DFT results

- Ni1 O10 P2 Ti2 [P2_1/c]: r²SCAN+U square root of the per-axis mean-square displacement (MSD) of Ni at 0 K 0.040 Å, square root of the per-axis mean-square displacement (MSD) of Ti at 0 K 0.038 Å, square root of the per-axis mean-square displacement (MSD) of P at 0 K 0.038 Å, square root of the per-axis mean-square displacement (MSD) of O at 0 K 0.057 Å
- Cu1 Hf2 La1 N4 [Cmcm]: r²SCAN average phonon frequency of the La atoms 138 cm-1, average phonon frequency of the Cu atoms 195 cm-1, average phonon frequency of the Hf atoms 138 cm-1, average phonon frequency of the N atoms 469 cm-1